Calculated properties

a free-standing (001) film of 4 cation layers cut from tetragonal (P42/nmc) ZrO2, indexed on a 3.6 × 3.6 × 5.2 Å cell, with 2 H2O taken up on each face per 26 Å² cell by r²SCAN+rVV10 (remark: not checked against measurements; the film left that phase as it relaxed, and what it became depends on the search) → mean metal–ligand bond distance ⟨d⟩ in metal layer 1 numbered from the surface and averaged over the two faces 2.197 Å, mean metal–ligand bond distance ⟨d⟩ in metal layer 2 numbered from the surface and averaged over the two faces 2.146 Å
AlSb (space group F-43m), magnesium replacing aluminum at the intrinsic stacking fault on the (111) plane, net charge -1 e by r²SCAN (VASP) (remark: not checked against measurements; uncertain by about 0.005 eV from the potential step across the fault) → dopant segregation energy at the site closest to the fault plane, taken from the side of the polar fault with the lower dopant energy, negative values meaning segregation is favored -0.024 eV
Mg–Kr pair (neutral atoms, isolated), zero of energy at infinitely separated atoms, lowest electronic state obtained by scalar-relativistic MP2 (remark: not checked against measurements) → interatomic potential at 1.1 Å 62.38 eV, interatomic potential at 1.2 Å 44.53 eV, interatomic potential at 1.3 Å 31.63 eV, interatomic potential at 1.4 Å 22.33 eV, interatomic potential at 1.5 Å 15.74 eV, interatomic potential at 1.6 Å 11.12 eV
amorphous In2O3 (a-In2O3), O atom (neighbours In at 2.02 Å (which has 5 O), In at 2.15 Å (6 O), In at 2.17 Å (5 O)), pristine, quenched model 2, 1 eV broadening, energies calibrated against the measured ZnO peak by LAK with a full core hole on r²SCAN geometries (remark: not checked against measurements; a learned potential made the glass) → O K-edge absorption cross section at the 1st of 3 peaks 1.02 Mb, σ_peak (O K-edge, 2nd of 3 peaks) 0.51 Mb, O K-edge absorption cross section at the 3rd of 3 peaks 0.48 Mb
amorphous InGaZnO4 (cooled at 270 K/ps), O atom (bonded to 1 In, 1 Ga and 1 Zn; 3.08 Å from the defect) at an O vacancy holding one H (charge +1; as H on metal; the missing O was bonded to 1 In, 1 Ga and 2 Zn; nearest metals Ga at 1.9 Å, In at 2.2 Å, Zn at 2.3 Å, Zn at 2.5 Å and Zn at 3.6 Å) by HSE06 on r²SCAN geometries (remark: such values missed their lab check; a learned potential made the glass; includes a lasting rearrangement of the glass; the sign means little, as η is near 1) → NQCC C_Q for ¹⁷O 3.98 MHz
gas-phase reaction Sr(C5Me5)2 + NH3 → Sr(C5Me5)(NH2) + C5Me5H by r²SCAN-D4//PBE0-D3(BJ) (remark: not checked against measurements) → ΔrH(298 K) 128.8 kJ/mol
bare Rh(111) surface, C atom (bonded to H and 2 C, and to 3 Rh of the surface) of intact adsorbed MgCp2, surface concentration Γ = 1.01 nm⁻² by r²SCAN ΔSCF on r²SCAN+rVV10 geometries (remark: not checked against measurements; partly dissociated, with a bond stretched by over 18%; at best metastable, as a reacted form is lower) → core-level C 1s binding-energy shift (relative to C bonded to H, 2 C and Mg in gaseous MgCp2, after adding the adsorbate-free surface's work function) -0.39 eV, initial-state part of the C 1s shift (relative to C bonded to H, 2 C and Mg in gaseous MgCp2, after adding the adsorbate-free surface's work function) 2.57 eV, final-state (screening) part of the C 1s shift (relative to C bonded to H, 2 C and Mg in gaseous MgCp2, after adding the adsorbate-free surface's work function) -2.96 eV
(010) surface of fluorinated β-Ga2O3, 11.6 F atoms/nm², ligand transfer F* + Hacac → acac* + HF, which hands acac to a top Ga atom (originally bonded to 3 F and 2 O), 1.37 nm² supercell by ωB97M-V//r²SCAN+rVV10 (remark: not checked against measurements; the surface is metastable, as it has a lower form) → reactant adsorption energy before reaction (negative means binding) -2.05 eV, net reaction energy including product desorption, relative to the separated reactants -0.91 eV, energy of the adsorbed products relative to the separated reactants, before desorption -1.58 eV, E_des of the gaseous product 0.67 eV, reaction energy from the separated reactants to the separated products, in the surface's lowest form found -1.12 eV
pristine Ru(0001), reaction [C2H3O2]* + AlMe2(OiPr) → Me* + [C2H3O2]AlMe(OiPr)* (AlMe2(OiPr) = isopropoxodimethylaluminium) at a full inhibitor layer of acetic acid (bound by AcOH → C2H3O2* + ½ H2; 7.6 per nm²), surface cell area 1.57 nm², p = 10 Pa by transition-state theory on optB88-vdW//r²SCAN+rVV10 (remark: not checked against measurements; the product can fall back, so it assumes a further step that takes 1 s; with estimated vibrations) → log10 of the net turnover frequency in s⁻¹ at 150 °C, neglecting competing reactions -12.2, log10 of the net turnover frequency in s⁻¹ at 250 °C, neglecting competing reactions -10.4, log10 of the net turnover frequency in s⁻¹ at 350 °C, neglecting competing reactions -9.9
Cr–Tl pair (neutral atoms, isolated), lowest-energy state found, zero impact parameter, as a function of c.m. collision energy by scalar-relativistic MP2 (remark: not checked against measurements; lacks spin-orbit coupling, which matters here) → apsis of the collision at 1 eV 2.134 Å, apsis of the collision at 3 eV 1.978 Å, apsis of the collision at 10 eV 1.722 Å, apsis of the collision at 100 eV 1.145 Å
gas-phase dissociative ionization e⁻ + IrCp(PMe3) → Ir(PMe3)⁺ + Cp + 2 e⁻ by B2GP-PLYP-D3(BJ)//ωB97X-D3(BJ) (remark: not checked against measurements) → thermodynamic energy threshold E_thr at 0 K 9.98 eV
wurtzite GaN (space group P63mc), Mn on Ga's site, neutral, 4 unpaired electrons, 1e20 defects/cm³, averaged over directions by HSE06 (partly with r²SCAN force constants) + T-matrix and Boltzmann transport (remark: the same calculation in r2SCAN missed its lab check; leaves out scattering by the defect's spin or reorientation; from a small supercell, whose images affect the defect strongly) → suppression of the phonon thermal conductivity at 300 K 59 %, extra thermal resistivity at T = 300 K 6.1 m K/kW
gas-phase ion-pair formation e⁻ + AlBr3(NCMe) → AlBr3⁻ + MeCN⁺ + e⁻, NCMe: acetonitrile by CCSD(T)//ωB97X-D3(BJ) (remark: not checked against measurements) → thermodynamic energy threshold E_thr at 0 K 11.80 eV
single V atom on suspended 1H-MoS2 monolayer with a 21.8° 5-7 tilt grain boundary having S-S bonds by r²SCAN+rVV10 (remark: not checked against measurements; leaving the opening costs more) → through-sheet diffusion barrier from the deepest site 2.06 eV
the gas-phase ligand exchange Pt(CH3)2(CO)2 + AlCl3 → Pt(CH3)Cl(CO)2 + Al(CH3)Cl2 by PW6B95-D3(BJ)//ωB97X-D3(BJ) (remark: not checked against measurements) → reaction enthalpy ΔH_r (298 K) 34.7 kJ/mol
indium gallium oxide (amorphous, 3 In per 1 Ga), O atom (bonded to 4 In; 2.47 Å from the defect) at an O vacancy (charge +2; the missing O was bonded to 2 In and 1 Ga; nearest metals In at 2.4 Å, In at 2.5 Å, Ga at 3.0 Å, In at 3.2 Å and Ga at 3.4 Å) by r2SCAN (remark: such values missed their lab check; a learned potential made the glass) → NQCC C_Q for ¹⁷O -2.21 MHz, electric-field-gradient (EFG) asymmetry η 0.60
heavily In-doped 4H-SiC (P6_3mc) with 2.08% substitution on the Si sublattice (1.0×10²¹ cm⁻³), ordered array of neutral impurities on hexagonal (h) sites, 4 nearest-neighbor C, pure host's r2SCAN lattice, local symmetry 3m, spin-orbit coupling neglected by TASK on r²SCAN geometries (remark: not checked against measurements; another form is close in energy, and other methods may prefer it) → shift of the valence band maximum on doping, referenced to the host atomic cores 0.123 eV, Bloch spectral weight of the VB edge 77 %, atom-projected weight of In at the valence band edge E_V 5.4 %, E_C(doped) − E_C(undoped) with the host cores aligned 0.082 eV, conduction-band-edge spectral weight after doping 97 %, projection of the CBM state onto In 1.2 %
α-cristobalite SiO2(101) surface with 4.9 single silanol groups per nm², ordered monolayer of the silanetriol C8H20O3Si (O-H* + R-Si(OH)3 → O-Si(OH)2R* + H2O, R = octyl), 2-molecule cell, 4.9 molecules/nm² by optB88-vdW on rev-vdW-DF2 geometries (remark: this kind of calculation missed its lab check; such changes were mostly too negative; the silanes aren't cross-linked) → work function shift ΔΦ on coating (vacuum-level step, excluding band bending) -0.20 eV
wurtzite GaN:Mg (12.5% of cation sites) with compensating N vacancies (4.17% of N sites), zero stress, single Ga42Mg6N46 SQS, monodomain state by LDA (remark: not checked against measurements; the gap is narrow, which makes responses unsure) → C11 302 GPa, C12 122 GPa, C13 95 GPa, C33 324 GPa, C44 78 GPa
Nb-substituted SnO2 (P42/mnm, 3.12% of the Sn sublattice, dopant concentration 8.6×10²⁰ cm⁻³), without spin-orbit coupling, periodic arrangement of neutral dopant atoms, undoped bulk r2SCAN cell dimensions by LAK on r²SCAN geometries (remark: not checked against measurements; dopant states pin the Fermi level, so the carrier count is an estimate) → band velocity relative to the undoped band's (corrected for the array's band folding, conduction band, at the level that 0.5 electrons per dopant would reach) 0.97, spectral weight kept by the unfolded band (conduction band, at the level that 0.5 electrons per dopant would reach) 96 %, share of the band on Nb (conduction band, at the level that 0.5 electrons per dopant would reach) 0.3 %, share of the band on the replaced atom before doping (conduction band, at the level that 0.5 electrons per dopant would reach) 1.8 %
an O vacancy with added 2 F near the interface of amorphous Al2O3 on amorphous InGaZn4O7, 6.4 Å into the amorphous InGaZn4O7 from interface 1 by r2SCAN (remark: one site in one model; not checked against measurements) → energy required to remove 2 F as free atoms, with the charge staying at 0 9.67 eV, −ΔE for the capture of 2 free F atoms, E_F at the CBM of a-InGaZn4O7 9.67 eV
a-Al2O3 slab with 7.2 surface OH per nm², tetrakis(tert-butoxo)hafnium adsorbed, surface cell area 2.22 nm² by HSE06-D3(BJ)//r²SCAN+rVV10 (remark: not checked against measurements; includes a surface proton's move; one patch of a glass that a learned potential made; the slab has a lower form) → E_ads of the molecule (negative = bound) -2.15 eV
m-Hf0.5Zr0.5O2 (space group P21/c) with substitutional La at 6.25% and Al at 6.25% of cation sites plus charge-compensating vacancies at 3.12% of O sites, zero stress, one Hf14Zr14La2Al2O62 special quasirandom structure (SQS) by r²SCAN+rVV10 → mean atomic charge of La from Bader analysis 2.15 e, mean atomic charge of Hf from Bader analysis 2.71 e, mean atomic charge of Zr from Bader analysis 2.68 e, mean atomic charge of Al from Bader analysis 2.59 e, mean atomic charge of O from Bader analysis -1.37 e
the aqueous cleavage of the Si-N bond of Si(CH3)(OH)2-NHSiH3 (a cluster model of SiCN) by HF, 3 further explicit waters, etchant at 1 mol/L, associative path by LC-ωPBE-D3(BJ)/SMD//B3LYP-D4 (remark: this method missed its lab check; the change with temperature is unreliable; ωB97M-V's Si-N barriers are far below those from measured etch rates) → log10 of the reaction rate per bond in 1/s from the Eyring equation at 80 °C with 1 M etchant 3.9
Rb–Zr pair (neutral atoms, isolated), zero of energy at infinitely separated atoms, lowest electronic state obtained by scalar-relativistic ωB97M-V (remark: not checked against measurements) → interatomic potential at 1.3 Å 63.89 eV, interatomic potential at 1.4 Å 43.99 eV, interatomic potential at 1.5 Å 30.54 eV, interatomic potential at 1.6 Å 21.19 eV, interatomic potential at 1.8 Å 10.02 eV, interatomic potential at 2 Å 4.635 eV
Ta (space group Im-3m), Ta migration by the vacancy mechanism, self-diffusion by r2SCAN (remark: not checked against measurements) → migration energy for three-dimensional diffusion 0.79 eV
an α-In2Se3-type monolayer of In2S3 at the transition state of uniform reversal with its dipole like the polar form's, the polar form is taken with its fourfold metal below and sixfold above, in an applied vertical field D/ε0, positive upward, atoms held fixed by r²SCAN+rVV10 (remark: not checked against measurements) → E(-2 V/nm) − E_polar(-2 V/nm) 30.08 meV per 5-atom cell, E(-1 V/nm) − E_polar(-1 V/nm) 27.30 meV per 5-atom cell, E(-0.4 V/nm) − E_polar(-0.4 V/nm) 25.67 meV per 5-atom cell, E(0 V/nm) − E_polar(0 V/nm) 24.60 meV per 5-atom cell, E(0.4 V/nm) − E_polar(0.4 V/nm) 23.54 meV per 5-atom cell, E(1 V/nm) − E_polar(1 V/nm) 21.97 meV per 5-atom cell
unsupported (100) nanosheet comprising 8 cationic layers of t-HfO2 (P42/nmc), indexing cell: 3.6 × 3.6 × 5.2 Å, adsorbate: O (as peroxide), coverage per face: 1 O per 37 Å² cell by LDA on r²SCAN+rVV10 geometries (remark: not checked against measurements; it may have no barrier to the lower form; only metastable) → specific surface energy (mean of both faces, relative to the crystal and free O2 at 0 K) 1.65 J/m2, relative energy ΔE taking the bulk m-phase (P21/c) and isolated O2 at 0 K as zero 587.3 meV per cation, absolute electrostatic potential energy difference between the vacuum regions on either side of the slab 0.00 eV
B4C (space group Cm), Zn interstitial by HSE06 (remark: a lower state may be missing; the host's gap may be too narrow; this method missed its lab check) → (2+/0) defect level above the top of the valence band 2.26 eV, (2+/0) defect level below the bottom of the conduction band 1.54 eV, (0/2-) defect level above the top of the valence band 3.12 eV, (0/2-) defect level below the bottom of the conduction band 0.68 eV
amorphous In-Ga-Zn oxide (In:Ga:Zn = 1:4:1), Ga atom (with a share of the trapped electrons; neighbours O at 1.89, 1.90 and 1.93 Å; nearest metal In at 2.61 Å; 1.55 Å from the defect) at an O vacancy (charge 0; the missing O was bonded to 1 In and 2 Ga; nearest metals In at 1.1 Å, Ga at 1.5 Å, Ga at 3.2 Å, Ga at 3.3 Å and Ga at 3.4 Å) by HSE06 ΔSCF on r²SCAN geometries (remark: not checked against measurements; a learned potential made the glass; includes a lasting rearrangement of the glass) → gallium 2p core-level binding energy minus its mean value in the film without defects 0.15 eV
H-covered Si(110) with one adatom bound to each topmost Si, etch step (*Si)(*SiH)2SiH + CF3(g) → (*Si)(*SiH)2Si• + CHF3(g) (CF3• taking H), cell area 1.25 nm² by HSE06-D3(BJ)//r²SCAN+rVV10 (remark: its k-points omit Γ, so the gap may be too wide) → E_LUMO − E_vac of the slab (after the step, any gaseous product desorbed) -3.71 eV
zinc-blende GaAs (space group F-43m), Sb on As's site, neutral, 1e20 defects/cm³ by r²SCAN + T-matrix and Boltzmann transport (remark: this method missed its lab check) → k_L (T = 300 K, boundary scattering length 20 nm) 6.49 W m-1 K-1, k_L (T = 300 K, boundary scattering length 100 nm) 13.9 W m-1 K-1, k_L (T = 300 K, boundary scattering length 1000 nm) 25.2 W m-1 K-1